Calculated properties

When a Ga atom (bonded to 4 O; 3.47 Å from the defect) at an O vacancy holding two H (charge +2; as one H on metal and a hydroxyl; the missing O was bonded to 2 In and 2 Zn; nearest metals Zn at 1.7 Å, Zn at 1.9 Å, In at 2.9 Å, In at 3.4 Å and Ga at 3.5 Å) in InGaZnO₄ quenched into the amorphous state at 270 K ps⁻¹ is calculated with r²SCAN (remark: not checked against measurements; a learned potential made the glass; includes a lasting rearrangement of the glass; without the cell's charged background, about 0.2 eV higher per unit of positive charge; with the core hole its sign may differ), the initial-state contribution to the Ga 1s binding energy shift from the average over Ga atoms in the defect-free film is -0.16 eV and the initial-state Ga 1s core-level binding energy shift relative to the same atom in the defect-free structure is 0.04 eV.
We ran r²SCAN on a Ga atom (bonded to 4 O; 3.14 Å from the defect) at an O vacancy (charge 0; the missing O was bonded to 3 Ga; nearest metals Ga at 1.5 Å, Ga at 1.7 Å, Ga at 2.0 Å, Ga at 2.8 Å and Ga at 3.1 Å) in amorphous Ga₂O₃ (remark: not checked against measurements; a learned potential made the glass; with the core hole its sign may differ) and found that its initial-state contribution to the Ga 1s binding energy shift from the average over Ga atoms in the defect-free film is 0.41 eV and its initial-state Ga 1s core-level binding energy shift relative to the same atom in the defect-free structure is -0.05 eV.
We ran r²SCAN on a Ga atom (bonded to 4 O; to 5 O without the defect; 3.61 Å from the defect) at an O vacancy holding two H (charge 0; as two H on metals; the missing O was bonded to 2 In, 1 Ga and 1 Zn; nearest metals In at 1.6 Å, Ga at 1.8 Å, Zn at 2.7 Å, In at 3.3 Å and Ga at 3.8 Å) in a-In–Ga–Zn–O with cation ratio In:Ga:Zn = 1:3:2 (remark: not checked against measurements; a learned potential made the glass; the structure isn't a minimum in HSE06; includes a lasting rearrangement of the glass; with the core hole its sign may differ) and found that its initial-state contribution to the Ga 1s binding energy shift from the average over Ga atoms in the defect-free film is -0.41 eV and its initial-state Ga 1s core-level binding energy shift relative to the same atom in the defect-free structure is 0.11 eV.